Calculated properties

Within HSE06, a (10-10) film of Mn3Cu4Ge2 (about 12 Å thick (on the ordered crystal's own axes), with Au for the outermost Cu) is found to have a work function of 4.40 eV.